Simulation summary

| compound | symmetry | case | theory | surface energy [J/m2] |
|---|---|---|---|---|
| F6 Ra1 W1(11$\bar{2}$0) | R$\bar{3}$m | 7.6 Å film | PBEsol | 0.2 |